## clean Ru(0001), Ru atom (bonded to 6 C, and to 3 Ru of the surface) of intact adsorbed (2,4-dimethylpentadienyl)(ethylcyclopentadienyl)ruthenium, surface concentration Γ = 0.99 nm⁻²
r2SCAN on r2SCAN+rVV10 geometries results
remark: partly dissociated, with a bond stretched by over 18%
atoms-in-molecules (AIM) charge on Ru in the ground state: 0.46 e
atoms-in-molecules (AIM) charge on Ru with the core vacancy present and its charge counted: 0.12 e
adsorbate's uptake of Bader electrons in response to core ionisation (overstates the charge transfer): 1.06

## clean (110)-oriented RuAl surface, surface Ru atom (bonded to 6 Al and 4 Ru, and to C of the adsorbate; 0.1 Å above the adsorbate-free surface's top heavy atom) beside intact adsorbed CF3, surface concentration Γ = 1.00 nm⁻²
r2SCAN on r2SCAN+rVV10 geometries results
remark: at best metastable, as a reacted form is lower
atoms-in-molecules (AIM) charge on Ru in the ground state: -1.35 e
atoms-in-molecules (AIM) charge on Ru with the core vacancy present and its charge counted: -1.32 e

## an extra Ru atom in amorphous HfAl2O5, charge 0, mean over cells
r2SCAN results
remark: a learned potential made the glass
Bader charge of Ru at the start of migration: 0.24 e
net spin moment at the start of migration: 0 μ_B
nearest-neighbor distance of Ru in the initial state of migration: 2.01 angstrom
distortion energy of the amorphous matrix in the initial state of migration: 2.71 eV

## low-cristobalite SiO2 (101) facet terminated by single silanols at 4.9/nm², Ru atom (in C7H5O2Ru; bonded to 7 C, and to O of the surface) of the adsorbed product of the step O-H* + RuCpEt(CO)2 → O-Ru(C5H5)(CO)2* + C2H6, surface concentration Γ = 0.61 nm⁻²
r2SCAN on r2SCAN+rVV10 geometries results
remark: the product may have lower forms
atoms-in-molecules (AIM) charge on Ru in the ground state: 0.92 e
atoms-in-molecules (AIM) charge on Ru with the core vacancy present and its charge counted: 0.59 e
adsorbate's uptake of Bader electrons in response to core ionisation (overstates the charge transfer): 0.21